First-principles data

r2SCAN meta-GGA run on ZrTaW2N4 [P2/m], at 2.5 GPa finished: calculated energy gap = 0.00 eV
DFT (PBE) run on Li2TaNbO6 [R3], (0001) in-plane biaxial strain of -1% finished: calculated energy gap = 3.53 eV
DFT (PBEsol) run on GeSiN2O [Cc], (100) in-plane biaxial strain of +1.5% finished: calculated energy gap = 3.42 eV
r2SCAN meta-GGA run on 2H delafossite copper aluminum dioxide finished: calculated energy gap = 2.23 eV